Simulation summary

We ran PBEsol on HSE06 geometries on the V_O-Ti_Hf associate in HfO4Si (I41/amd) (charge +1, spin 1/2, about Cs symmetry, nucleus: Si with 4 O at 1.62 to 1.63 Å, 3.46 Å from the atom with the most spin) (remark: the isotropic part lacks core polarization) and found that its ²⁹Si a_iso is -7.54 MHz and its axial component b of the ²⁹Si hyperfine tensor (A∥ = a + 2b) is -0.70 MHz.
We ran r²SCAN molecular dynamics on a primary knock-on aluminum atom in AlAs (F-43m) (E_recoil = 10.9 eV, single run, T = 0 K, N = 144 atoms, CN = 4 (As), PKA direction [-1 1 0.2], 43° off the PKA→As bond vector, impact parameter b = 0.6 Å to Al 4.0 Å ahead) and found that its instantaneous KE of the primary recoil (t = 3.84 fs) is 10.38 eV, its instantaneous KE of the primary recoil (t = 5.15 fs) is 9.99 eV, its instantaneous KE of the primary recoil (t = 7.84 fs) is 8.94 eV, its instantaneous KE of the primary recoil (t = 10.71 fs) is 7.73 eV, its instantaneous KE of the primary recoil (t = 17.05 fs) is 6.43 eV and its instantaneous KE of the primary recoil (t = 23.72 fs) is 6.15 eV.
We ran PBEsol ΔSCF on r²SCAN+rVV10 geometries on a C atom (in CH3; bonded to 3 H, and to 3 Rh of the surface) of the adsorbed product of the step Pt(MeCp)Me3 → Pt(MeCp)Me2* + Me* on bare Rh(111) slab (adsorbate coverage of 1.01 per nm²) (remark: its lab check passed, but had no case like this; the product may have lower forms) and found that its C 1s binding energy (referenced to the Fermi level, calibrated to one measured line) is 284.05 eV.
We ran r²SCAN+rVV10 on a single Co adatom on the Al(111) surface whose outermost layer is one-quarter Bi (remark: the adatom is metastable, as it's lower once it enters or rearranges the surface; the adatom is partly embedded, or the surface buckles under it; the added element's arrangement is assumed) and found that its shortest distance to an Al atom at the most stable adsorption site is 2.27 Å, its elevation above the unadsorbed surface's outermost atom at the energetically lowest site is 0.26 Å and its Hirshfeld spin moment (absolute value) of the adsorbed atom at its global-minimum adsorption site is 0.68 μ_B.
When an additional rhodium atom in the amorphous Ge2As3Se5 matrix (in the -1 charge state, mean over the most stable site of each cell) is calculated with r²SCAN (remark: a learned potential made the glass; the guest binds to a flaw of the glass in some cells), the Bader charge on the Rh atom is 0.06 e and the net spin magnetization is 0.0 μ_B.
We ran r²SCAN on HSE06 geometries on the Sn_Ga-N_O associate in beta-Ga2O3 (C2/m) (charge +1, spin 1/2, on the Ga site with 6 O at a mean 2.00 Å and the O site with 3 Ga at a mean 1.87 Å, about Cs symmetry, nucleus: Sn with 5 O at 2.03 to 2.11 Å and 1 N at 2.05 Å, part of the defect, 2.05 Å from the atom with the most spin) (remark: the isotropic part lacks core polarization) and found that its isotropic component of the tin-119 hyperfine tensor is 368 MHz and its anisotropic ¹¹⁹Sn hyperfine coupling constant b (A∥ = a + 2b) is 10.9 MHz.
We ran HSE06 ΔSCF on r²SCAN+rVV10 geometries on a surface Mg atom (bonded to 5 O, and to O of the adsorbate; 0.1 Å above the adsorbate-free surface's top heavy atom) beside intact adsorbed iPrOH on bare MgO (100) substrate (adsorbate coverage of 0.71 per nm²) and found that its XPS chemical shift of Mg 2p3/2 from the substrate component is 0.59 eV.
We ran a collision-limit estimate on r²SCAN-D4//PBE0-D3(BJ) on the gas-phase reaction InH2(SiH3) → InH2 + SiH3 (remark: not checked against measurements) and found that its upper-bound log10 k(p→∞) at 200 °C, with k in s⁻¹ is -9.8, its upper-bound log10 k(p→∞) at 300 °C, with k in s⁻¹ is -5.2 and its upper-bound log10 k(p→∞) at 400 °C, with k in s⁻¹ is -1.9.